DFT results

With r2SCAN meta-GGA, we obtain for MgPb3Se2Te2 (Cmmm, no. 65) a cell volume per atom of 30.1 A^3/atom.

Calculations on Rh4Ni2Pd3 (Immm) with GGA-PBEsol yield a cell volume per atom of 13.3 A^3/atom.

With GGA-PBEsol, we obtain for CuPtCo2O4 (P2/c, no. 13) (at a pressure of 6 GPa) a cell volume per atom of 9.6 A^3/atom.

With MACE-MPA-0+D3(BJ) (machine-learned potential), we obtain for ZrTiS4 (P2/m) (-1.5% biaxial strain in the (100) plane) a cell volume per atom of 20.4 A^3/atom.